DFT results

1. orthorhombic Ca2Ir3NiGe4 in C222, no. 21, Sn_Ge (site 1 of 3), 1 in 12: DFT (r2SCAN) unit cell dimension a 5.880 Å, b lattice parameter 5.888 Å, length of lattice vector c 10.34 Å, average of the 4 shortest interatomic distances from the doping site 2.605 Å, relative change in volume per atom 1.448 %
2. monoclinic Pb8Se3S3 in C2/m, no. 12: SevenNet-l3i5 (machine-learned potential) enthalpy of formation -0.37 eV/atom
3. orthorhombic plutonium (Pu) in Fddd, no. 70, (0 1 0) surface plane, 12.4 Å film: MS-B86bl (remark: doubtful: it includes the strain energy of another functional's geometry) specific surface energy 2.33 J/m^2
4. monoclinic MgPb6S7 in C2/m, no. 12: MACE-MPA-0 (machine-learned potential) bulk modulus B_0 43 GPa